Simulation summary

- Cu4Mg4LiGe4 (space group #111): r2SCAN+rVV10 B0 81 GPa
- Fe3Ge4Sb3 (space group #229): r2SCAN meta-GGA B0 66 GPa
- Fe2CoCuBe4 (space group P4/mmm): r2SCAN meta-GGA B0 157 GPa
- Sc2S3 (space group C2/m): r2SCAN meta-GGA B0 49 GPa
- V6Cd3HgAg2Sr4O24 (space group #15): r2SCAN meta-GGA B0 95 GPa
- LiLuF4 (space group I41/a): r2SCAN meta-GGA B0 93 GPa [experiment: bulk modulus 85 GPa (scheelite, 298 K, Birch-Murnaghan fit, synchrotron powder XRD)]
- Pb3Ac (space group #166): r2SCAN meta-GGA B0 46 GPa
- VBi2Te4 (space group #166): r2SCAN+rVV10 B0 34 GPa
- LiSiB6 (space group #64): r2SCAN+rVV10 B0 170 GPa
- Cu2Y4O7 (space group #12): r2SCAN+U B0 119 GPa
- Zn2CoO3 (space group Imm2): r2SCAN meta-GGA B0 150 GPa
- Be2B2O5 (space group P21): r2SCAN meta-GGA B0 199 GPa
- Ru4BeSi2 (space group Pnma): r2SCAN meta-GGA B0 265 GPa
- PaTcGe (space group Pnma): r2SCAN meta-GGA B0 149 GPa
- Sc2GeSi (space group #38): r2SCAN+rVV10 B0 104 GPa
- famatinite-type Ga3InN4: r2SCAN meta-GGA B0 180 GPa
- Pt2PdCuO7 (space group #65): r2SCAN+U B0 127 GPa
- TlPb2Mg2V3O12 (space group I41/acd): r2SCAN+U B0 98 GPa
- Ga2In6Sr3BaGe15 (space group #146): r2SCAN meta-GGA B0 48 GPa
- ScYSe3 (space group #62): DFT (PBEsol) B0 67 GPa
- ZrThSe6 (space group #6): r2SCAN+rVV10 B0 34 GPa
- MoTaB2 (space group #38): r2SCAN meta-GGA B0 312 GPa
- Be2PdSe3 (space group P42/mmc): r2SCAN meta-GGA B0 83 GPa
- Pt2MnCuO7 (space group #2): r2SCAN+U B0 193 GPa